Simulation summary

PbSi7 in R3 by GFN1-xTB (tight binding) -> average volume per atom 21.7 Å³ per atom
BaMgAg2Zn in Imm2, no. 44 by PET-MAD-S 1.6 (machine-learned potential) (remark: without LO-TO splitting) -> maximum zone-center phonon frequency (no LO-TO splitting) 203 cm-1